SrTeSe₂ (Pm); r2SCAN+rVV10; interband contribution to ε_2 at 3 eV: 4.8; interband contribution to ε_2 at 5 eV: 5.1
Ca₂S (R-3m); r2SCAN+rVV10; (ρλ)_max (worst transport axis): 161 ×10⁻¹⁶ Ω m²
CaFe₃Si₂ (P6₃/mmc); HSE06; calculated band gap: 0.0 eV
lithium rhodanide (LiSCN) (Pnma); r2SCAN; calculated direct band gap: 4.21 eV
La₈As₃Te₄S (R-3m); r2SCAN+rVV10; number of electrons in occupied 5d states per La atom: 2.1; number of electrons in occupied 4f states per La atom: 0.2; occupied La 4f band center relative to the Fermi level: -2.25 eV; number of electrons in occupied 4s states per As atom: 1.4; occupied As 4s band center relative to the Fermi level: -10.62 eV; number of electrons in occupied 4p states per As atom: 3.7
Ba₇B₄S₁₃ (C2/c); r2SCAN+rVV10; K_0: 38 GPa
SrLa₄Al₄TiO₁₅ (Cmmm); r2SCAN; energy separation between the two highest valence bands: 0.00 eV
HfNiIrPt (Pmmm); r2SCAN; distance between the nearest hafnium and iridium atoms: 2.72 Å; distance between the nearest nickel and platinum atoms: 2.72 Å
La2Au2In3 (C2/m); r2SCAN; interband contribution to ε_2 at 3 eV: 11; interband contribution to ε_2 at 5 eV: 6.6
Ag₂Ga₃Al₆ (R-3m); r2SCAN; Ag 4d PDOS at E_F (states/eV/Ag atom): 0.056; Ga 4s PDOS at E_F (states/eV/Ga atom): 0.12; Ga 4p PDOS at E_F (states/eV/Ga atom): 0.29; Al 3p PDOS at E_F (states/eV/Al atom): 0.24
Bi2SeSI2 (Pm); r2SCAN+rVV10 shifted to the HSE06 gap; calculated absorption onset relative to the band gap: 0.38 eV; optical absorption edge at 10 μm⁻¹ (direct transitions only): 2.79 eV; 589 nm absorption coefficient due to k-conserving transitions: 0.00 per μm; ideal solar cell efficiency for a 0.5 μm thick absorber with direct absorption only: 12.9 %
Ti₆ZnSe₂ (P-62m); r2SCAN; interband contribution to ε_2 at 3 eV: 17; interband contribution to ε_2 at 5 eV: 6.6
ZrTiSe₃ (C2/m); r2SCAN; largest spin magnetic moment in an atom-centered sphere: 0.89 μ_B
ScRhInAl4 (P4/mmm); r2SCAN; Sc 3d PDOS at E_F (states/eV/Sc atom): 0.59; Rh 4d PDOS at E_F (states/eV/Rh atom): 0.26; In 5s PDOS at E_F (states/eV/In atom): 0.006; In 5p PDOS at E_F (states/eV/In atom): 0.17; Al 3p PDOS at E_F (states/eV/Al atom): 0.19
TlMgIn₂Br₅ (Cmc2₁); r2SCAN+rVV10; calculated direct band gap: 2.26 eV; calculated E_g (with SOC): 1.92 eV
Hf₆CuBi₂ (P-62m); r2SCAN; (ρλ)_max (worst transport axis): 57.2 ×10⁻¹⁶ Ω m²
LiInAl₂Cl₈ (P-3m1); r2SCAN+rVV10; hole effective mass m_h* in the (001) plane: 4.7 m0; m_h* (∥ c): 1.8 m0
Ba2CaZn6 (P6/mmm); r2SCAN; Zn–Zn nearest-neighbor distance: 2.54 Å; distance between the nearest calcium and zinc atoms: 3.37 Å; distance between the nearest barium and zinc atoms: 3.46 Å
Nb₅Mn (P4/mmm); r2SCAN (remark: metallic, and in good metals electrons carry most of the heat); B/G: 5.39; longitudinal sound velocity: 4.64 km/s; transverse elastic wave velocity v_t: 1.79 km/s; Debye-averaged speed of sound: 2.03 km/s; Debye temperature T_D: 234 K; minimal lattice thermal conductivity (k_min): 0.69 W/m-K
KSrBe₂(BO₃)₂F (P6₃/m); r2SCAN; C11: 228 GPa; C12: 79.9 GPa; C13: 59.0 GPa; C33: 127 GPa; C44: 27.0 GPa
Cr3(P2O7)2 (P-1); HSE06; max abs(m) in Cr atomic spheres: 3.07 μ_B
VPt₆Zn (P4/mmm); r2SCAN; shear modulus: 97.9 GPa; Young's modulus: 259 GPa; Poisson's ratio: 0.32; D_calc: 18.1 g/cc; bulk modulus (K): 246 GPa; universal anisotropy index (5G_V/G_R + K_V/K_R − 6): 0.20
BaPd2BiSb (P21/m); r2SCAN+rVV10; magnitude of C_Q(Bi): 479 MHz; highest-frequency Bi NQR line: 79.8 MHz; EFG V_zz (Sb): 4.27 ×10²¹ V/m²; η of the EFG at Sb: 0.57; magnitude of C_Q(Sb): 56.1 MHz; highest-frequency Sb NQR line: 15.9 MHz
Na₂PuO₂Cl₄ (C2/m); r2SCAN; formation energy: -2.1 eV per atom